Within LDA, a (001)-oriented LiScO2 surface (#92) (9.9 Å film) (remark: doubtful: it includes the strain energy of another functional's geometry) is found to have a γ_surf of 1.39 J/m².
a (110)-oriented NbC surface (#216) (8.6 Å film) was studied in PBE, where its γ_surf equals 1.95 J/m². As measured, NbC (Fm-3m) has a mean surface energy of 2.35 J/m².
Within PBEsol, a (110)-oriented IrNiSi2 surface (#25) (6.7 Å film) is found to have a γ_surf of 1.37 J/m².
Within PET-MAD-S 1.6 (machine-learned potential), the (100) surface of RhCuAl4 (I422) (11.9 Å film) is found to have a γ_surf of 1.67 J/m².
a (111)-oriented PtAg3 surface (#221) (4.6 Å film) was studied in PW91 (remark: doubtful: it includes the strain energy of another functional's geometry), where its γ_surf equals 0.90 J/m².
The (110) surface of Ni2Cu3 (I4/mmm) (3.5 Å film) was studied in SevenNet-l3i5 (machine-learned potential), where its γ_surf equals 1.64 J/m².
Within PET-MAD-S 1.6 (machine-learned potential), a (100)-oriented TaNbN2 surface (#44) (7.4 Å film) is found to have a γ_surf of 3.38 J/m².
Within PBE+D3(BJ), the (0001) surface of β-Si3N4 (P63/m) (4.4 Å film) (remark: doubtful: it includes the strain energy of another functional's geometry) is found to have a γ_surf of 3.13 J/m². As measured, Si3N4 (phase not stated) has a mean surface energy of 1.8 J/m² (clean powder).
Within PBE, a (10-10)-oriented InAlS3 surface (#148) (5.5 Å film) is found to have a γ_surf of 0.18 J/m².
a (11-20)-oriented CrNbC2 surface (#187) (4.4 Å film) was studied in PBE (remark: doubtful), where its γ_surf equals 2.67 J/m².
Within r2SCAN, a (100)-oriented LaNi2SnSi surface (#107) (8.5 Å film) is found to have a γ_surf of 1.25 J/m².
a (10-10)-oriented W2Ta surface (#164) (11.8 Å film) was studied in PBEsol (remark: doubtful: it includes the strain energy of another functional's geometry), where its γ_surf equals 3.67 J/m².
a (001)-oriented cubic ZrN surface (18.2 Å film) was studied in LDA (remark: doubtful: it includes the strain energy of another functional's geometry), where its γ_surf equals 1.81 J/m².
The (110) surface of zinc-blende ZnSe (F-43m) (6.0 Å film) was studied in PBE (remark: doubtful: it includes the strain energy of another functional's geometry), where its γ_surf equals 0.34 J/m². Measurements on it find a surface energy of 0.6 J/m² ((110) face, fracture energy, fracture experiments).
a (11-20)-oriented In2NP surface (#156) (5.8 Å film) was studied in PBE+D3 (remark: doubtful: it includes the strain energy of another functional's geometry), where its γ_surf equals 0.73 J/m².
The (001) surface of B20 RuGe (P213) (9.8 Å film) was studied in PET-OMAD-S (machine-learned potential), where its γ_surf equals 1.88 J/m².
a (11-20)-oriented Ca2N surface (#166) (5.3 Å film) was studied in WC (remark: doubtful: it includes the strain energy of another functional's geometry), where its γ_surf equals 1.11 J/m².
Within PBE+D3(BJ), a (110)-oriented chalcopyrite CuInSe2 surface (8.3 Å film) (remark: doubtful: it includes the strain energy of another functional's geometry) is found to have a γ_surf of 0.62 J/m².
a (010)-oriented LiSbSe2 surface (#8) (11.2 Å film) was studied in PET-MAD-S 1.6 (machine-learned potential), where its γ_surf equals 0.14 J/m².
Within SCAN, a (110)-oriented cubic SrCl2 surface (7.3 Å film) (remark: doubtful: it includes the strain energy of another functional's geometry) is found to have a γ_surf of 0.36 J/m².
Within LAK, a (10-10)-oriented hexagonal ZnS surface (10.0 Å film) (remark: doubtful: it includes the strain energy of another functional's geometry) is found to have a γ_surf of 0.54 J/m².
a (100)-oriented Ag3PS4 surface (#31) (3.8 Å film) was studied in PBE+D3(BJ) (remark: doubtful: it includes the strain energy of another functional's geometry), where its γ_surf equals 0.57 J/m².
The (110) surface of white tin (Sn) (4.2 Å film) was studied in LDA (VWN) (remark: doubtful: it includes the strain energy of another functional's geometry), where its γ_surf equals 0.62 J/m². Experimentally, Sn (I41/amd) has a mean surface energy of 0.68 J/m² (polycrystal).
a (10-11)-oriented hcp Cu surface (#194) (9.8 Å film) was studied in PBEsol, where its γ_surf equals 2.07 J/m². In experiments on Cu (Fm-3m), the mean surface energy is 1.67 J/m² (near melting point).
a (110)-oriented MgCrO4 surface (#141) (9.4 Å film) was studied in r2SCAN (remark: doubtful), where its γ_surf equals 0.69 J/m².
a (001)-oriented Ta2NbSi6 surface (#21) (19.7 Å film) was studied in PBE (remark: doubtful: it includes the strain energy of another functional's geometry), where its γ_surf equals 2.44 J/m².
Within PBE, a (010)-oriented Ga4AlAs4Sb surface (#8) (6.1 Å film) (remark: doubtful: it includes the strain energy of another functional's geometry) is found to have a γ_surf of 0.61 J/m².
Within MACE-MPA-0 (machine-learned potential), the (11-20) surface of Co2AlSi2 (P-3m1) (5.8 Å film) is found to have a γ_surf of 1.58 J/m².
Within r2SCAN, the (100) surface of RuSeTe (Pmn21) (9.8 Å film) (remark: doubtful: it includes the strain energy of another functional's geometry) is found to have a γ_surf of 1.19 J/m².
a (11-20)-oriented MnFe3 surface (#187) (3.7 Å film) was studied in PET-OMat-S (machine-learned potential) (remark: doubtful: this method may have relaxed the cell to another structure than the given one), where its γ_surf equals 2.61 J/m².
Within r2SCAN, a (11-20)-oriented TaNb2P3 surface (#187) (10.0 Å film) is found to have a γ_surf of 2.56 J/m².
The (11-20) surface of InAuNiSn (P3m1) (8.3 Å film) was studied in r2SCAN (remark: doubtful: it includes the strain energy of another functional's geometry), where its γ_surf equals 1.00 J/m².